## SnV16S24 (space group P-31m)
r2SCAN results
remark: the magnetic order is undecided
largest site-resolved magnetic moment: 2.03 μ_B
magnetization: 0.06 T
spin polarization ratio at the Fermi energy (absolute value): 38 %

## TaVO4 (space group I41md)
r2SCAN+U results
largest site-resolved magnetic moment: 1.54 μ_B
magnetization: 0.35 T
energy by which FM order is favored over the best competing order: 6 meV per magnetic atom

## NiPd3Pt2 (space group P4/mmm)
r2SCAN results
largest site-resolved magnetic moment: 1.11 μ_B
magnetization: 0.37 T
spin polarization ratio at the Fermi energy (absolute value): 55 %
energy by which FM order is favored over the best competing order: 17 meV per magnetic atom

## GaVF$_5$ (space group C2/c)
r2SCAN+U results
remark: the magnetic order is undecided
largest site-resolved magnetic moment: 2.25 μ_B
magnetization: 0.41 T
energy by which FM order is favored over the best competing order: 0.0 meV per magnetic atom